Task: estimate the r2SCAN+rVV10 shifted to the HSE06 gap result for CmSeI in Pmmn.
Answer: long-wavelength limit of the optical refractive index n∞ 2.34, clamped-ion dielectric permittivity ε(∞) 5.46, refractive index at 589 nm 2.50, optical anisotropy Δn in the long-wavelength limit 0.121, Δn(589 nm) 0.184 and constringence 9.9

Q: What does r2SCAN+rVV10 shifted to the HSE06 gap give for Pd2BaSe4 in P21/m?
A: The long-wavelength limit of the optical refractive index n∞ is 3.27, the clamped-ion dielectric permittivity ε(∞) is 10.7, the refractive index at 589 nm is 4.39, the optical anisotropy Δn in the long-wavelength limit is 0.226, the Δn(589 nm) is 0.337 and the direct absorption onset at α = 1 μm⁻¹ is 1.44 eV.

Task: estimate the r2SCAN+rVV10 shifted to the HSE06 gap result for AgLaBaTe3 in P21/m.
Answer: long-wavelength limit of the optical refractive index n∞ 2.70, clamped-ion dielectric permittivity ε(∞) 7.30, refractive index at 589 nm 3.08, optical anisotropy Δn in the long-wavelength limit 0.059, Δn(589 nm) 0.097 and direct absorption onset at α = 1 μm⁻¹ 2.16 eV

Task: estimate the r2SCAN shifted to the HSE06 gap result for V2EuCa2O8 in R-3m.
Answer: long-wavelength limit of the optical refractive index n∞ 2.31, clamped-ion dielectric permittivity ε(∞) 5.35, refractive index at 589 nm 1.02, optical anisotropy Δn in the long-wavelength limit 0.229, Δn(589 nm) 0.948 and direct absorption onset at α = 1 μm⁻¹ 1.36 eV

Task: estimate the r2SCAN+U shifted to the HSE06 gap result for Cr3Co2O12 in Pbcn.
Answer: long-wavelength limit of the optical refractive index n∞ 2.32, clamped-ion dielectric permittivity ε(∞) 5.38, refractive index at 589 nm 2.61, optical anisotropy Δn in the long-wavelength limit 0.174, Δn(589 nm) 0.333 and direct absorption onset at α = 1 μm⁻¹ 2.45 eV

Task: estimate the r2SCAN shifted to the HSE06 gap result for delta-lithium metaaluminate.
Answer: long-wavelength limit of the optical refractive index n∞ 1.69, clamped-ion dielectric permittivity ε(∞) 2.86, refractive index at 589 nm 1.70, optical anisotropy Δn in the long-wavelength limit 0.014, Δn(589 nm) 0.014 and constringence 88
As measured, LiAlO2 (phase not stated) has a refractive index of 1.6223 (at 589 nm, middle principal value).

Task: estimate the r2SCAN+U shifted to the HSE06 gap result for V3CrMg2O8 in R-3.
Answer: long-wavelength limit of the optical refractive index n∞ 2.04, clamped-ion dielectric permittivity ε(∞) 4.16, refractive index at 589 nm 2.13, optical anisotropy Δn in the long-wavelength limit 0.082, Δn(589 nm) 0.145 and constringence 11

Q: What does r2SCAN+U shifted to the HSE06 gap give for Sn2GaCeCl8 in P-1?
A: The long-wavelength limit of the optical refractive index n∞ is 1.84, the clamped-ion dielectric permittivity ε(∞) is 3.40, the refractive index at 589 nm is 1.88, the optical anisotropy Δn in the long-wavelength limit is 0.046, the Δn(589 nm) is 0.048 and the constringence is 30.

Task: estimate the r2SCAN shifted to the HSE06 gap result for SrPbSiO4 in P212121.
Answer: long-wavelength limit of the optical refractive index n∞ 1.94, clamped-ion dielectric permittivity ε(∞) 3.77, refractive index at 589 nm 1.99, optical anisotropy Δn in the long-wavelength limit 0.030, Δn(589 nm) 0.038 and constringence 30

Q: What does r2SCAN+rVV10 shifted to the HSE06 gap give for GdCsS4 in P4/nbm?
A: The long-wavelength limit of the optical refractive index n∞ is 2.34, the clamped-ion dielectric permittivity ε(∞) is 5.46, the refractive index at 589 nm is 2.47, the optical anisotropy Δn in the long-wavelength limit is 0.285, the Δn(589 nm) is 0.343 and the direct absorption onset at α = 1 μm⁻¹ is 2.90 eV.

Q: What does r2SCAN+U shifted to the HSE06 gap give for Li3Co9O16 in P1?
A: The long-wavelength limit of the optical refractive index n∞ is 2.57, the clamped-ion dielectric permittivity ε(∞) is 6.61, the refractive index at 589 nm is 3.11, the optical anisotropy Δn in the long-wavelength limit is 0.133, the Δn(589 nm) is 0.495 and the direct absorption onset at α = 1 μm⁻¹ is 2.00 eV.

Task: estimate the r2SCAN shifted to the HSE06 gap result for PdCdK2F6 in Fm-3m.
Answer: long-wavelength limit of the optical refractive index n∞ 1.55, clamped-ion dielectric permittivity ε(∞) 2.42, refractive index at 589 nm 1.58, constringence 25, direct absorption onset at α = 1 μm⁻¹ 3.67 eV and theoretical E_onset − Eg 0.42 eV